Computed values

Formula & Symmetry & System & Method & Remark & Transition level above valence band (+6/+4) [eV] & Transition level below conduction band (+6/+4) [eV] \\
\hline
monoclinic HfO2 & P21/c & C on O's site, on the 4e site with 3 Hf + 1 O neighbours at a mean 2.19 Å & r²SCAN with HSE06 band edges & an unsure finite-size correction; the host's gap may be too narrow & 1.95 & 3.74 \\